Calculated properties

low-density a-InGaZnO4 (ρ = 4.75 g/cm³), O atom (bonded to 1 In and 3 Zn; 3.31 Å from the defect) at an O vacancy (charge 0; the missing O was bonded to 3 In; nearest metals In at 1.7 Å, In at 1.9 Å, In at 2.0 Å, Zn at 3.1 Å and Zn at 3.4 Å); HSE06 on r²SCAN geometries (remark: such values missed their lab check; a learned potential made the glass); ¹⁷O quadrupolar coupling constant C_Q 2.88 MHz